DFT results

- N vacancy with added H and F near the interface of Al2O3 on GaN(0001), 1.5 Å into the GaN from interface 1, the Ga face, (0001), of GaN against Al2O3: r2SCAN (remark: one site in one model; its depth differs with its charge; the same calculation in HSE06 missed its lab check) thermodynamic charge-state transition energy (+3/+1) from the valence band top of GaN 1.24 eV
- a Ga vacancy with added H near the interface of Al2SiO5 on GaN(0001), 3.5 Å into the GaN from interface 1, the Ga face, (0001), of GaN against Al2SiO5: HISS (remark: one site in one model; a metastable level in HSE06; a broken-symmetry spin state; the same calculation in HSE06 missed its lab check) thermodynamic charge-state transition energy (+1/0) from the valence band top of GaN 1.24 eV